crystal  space group  system  theory  remark  result
MgNb2Ir3 (110) surface  P4/mmm  t_film = 8.3 Å  HSE06  -  calculated band gap 0.0 eV
BaIrGa2  P63/mmc  (10-10) surface, 3.7 Å film  HSE06  -  calculated band gap 0.0 eV
Ti2Cr2C3N (11-20) surface  R-3m  t_film = 7.3 Å  r2SCAN+rVV10  -  density of states within about 0.2 eV of the Fermi level 0.496 states/eV per atom
BaAgInP2  C2/m  neutral vacancy on the indium sublattice, cell size N_atoms = 30  HSE12s  -  calculated widest gap near the Fermi level 0.532 eV; net spin moment of the cell 1 μB; largest spin moment on one atom 0.160 μB
CoAg3Cu2 (11-20) surface  P3m1  t_film = 6.8 Å  r2SCAN  -  density of states within about 0.2 eV of the Fermi level 0.379 states/eV per atom; largest spin moment on one atom 2.070 μB
Y2Pt2Pd4B  I4/mmm  titanium substitutional on yttrium, 12.5% Ti substitution  r2SCAN  -  density of states within about 0.4 eV of the Fermi level 0.470 states/eV per atom
Sr8Bi3SbO2  Amm2  -  r2SCAN  doubtful: a reported test of magnetic order or of stability may not show what is said of it  energy of mixing from Sr4Bi2O and Sr4Sb2O in the I4/mmm structure -1.325 meV/atom
Mg2Cd2ZnTe5  I-4m2  indium substitutional on cadmium, 25% In substitution  SOGGA11-X  doubtful: a missing or small moment may come from starting with too little spin, or none  calculated widest gap near the Fermi level 2.025 eV; net spin moment of the cell 0.000 μB; largest spin moment on one atom 0.000 μB
Pb3SSe2  P21/m  (010) surface, 8.5 Å film  PBEsol+SOC  doubtful: it includes the strain energy of another functional's geometry  surface energy 0.4 J/m2
Co4Ni2Cu  P3m1  -  PBEsol  -  density of states within about 0.4 eV of the Fermi level 1.002 states/eV per atom; spin polarisation near the Fermi level -55.74 %; largest spin moment on one atom 1.702 μB
CaLaAgSi3  Fmmm  Ga substituting for Si (site 1 of 2), 1 in 12  r2SCAN  -  lattice constant a 8.375 Å; lattice constant b 8.768 Å; lattice constant c 14.55 Å; mean distance from the doped site to its 3 nearest neighbours 2.431 Å; change in volume per atom 0.783 %
HfTaS2Se2  P3m1  tellurium substitutional on sulfur (next to 3 Hf), 1 of 8 replaced  r2SCAN+D3(BJ)  -  density of states within about 0.4 eV of the Fermi level 0.342 states/eV per atom
YInI6  C2  isolated sheet, 3-layer slab  HSE06+D3  -  mean distance to the nearest neighbour 2.940 Å; height between the outermost atoms 17.53 Å; mean spacing of the layers 7.041 Å
Hf2PdCu2  P4/mbm  -  SevenNet-l3i5 (machine-learned potential)  doubtful: it relaxed to a cell whose proportions differ from the given one's by over 8%  shear modulus (Hill average) 38.50 GPa; Young's modulus (Hill average) 106.9 GPa; elastic constant C11 202.6 GPa; elastic constant C12 143.5 GPa; elastic constant C13 142.7 GPa; elastic constant C33 179.6 GPa
Hf2MoRu (110) surface  P4/mmm  t_film = 4.6 Å  mBEEF  -  work function 3.9 eV
Sn2GeSe4  C2/m  -  PBEsol  -  calculated band gap 0.0 eV